Within rev-vdW-DF2, Al(CH3CH(CH2)CH3)Cp adsorbed on Al-terminated Al3Ti(110) (remark: some starts fell apart, so it may be short-lived) is found to have a shortest Al–Ti bond length between adsorbate and surface of 2.73 Å, a shortest bond between an Al atom of the adsorbate and an Al atom of the surface of 2.79 Å, a shortest C–Al bond length between adsorbate and surface of 2.41 Å, a longest Al–C bond in the adsorbed species of 2.55 Å and a largest C-C bond length inside the adsorbate of 1.54 Å.